First-principles data

Within r2SCAN+rVV10, a substrate-free HfO2 film with a thickness of 6 cation layers, cut parallel to the (010) plane of the polar Pca21 crystal (polar axis c, with 3 H2O taken up on each face per 26 Å² cell) (remark: not checked against measurements) is found to have a surface stress component parallel to the 5.04 Å lattice vector (positive = tensile) of -1.60 N/m, an in-plane surface stress normal to the 5.04 Å lattice vector (positive = tensile) of -1.01 N/m and an absolute shear surface stress along the 5.04 Å lattice vector of 0.29 N/m.